{"compound": "amorphous InGaZnO4 (cooled at 270 K/ps)", "system": "Ga atom (bonded to 5 O; 3.06 Å from the defect) at an O vacancy holding two H (charge 0; as two H on metals; the missing O was bonded to 2 In, 1 Ga and 1 Zn; nearest metals Ga at 1.8 Å, In at 2.2 Å, In at 2.3 Å, Zn at 2.3 Å and In at 3.6 Å)", "method": "HSE06 on r2SCAN geometries", "remark": "such values missed their lab check; a learned potential made the glass; the sign means little, as η is near 1", "⁷¹Ga NMR quadrupolar coupling parameter C_Q [MHz]": 11.8}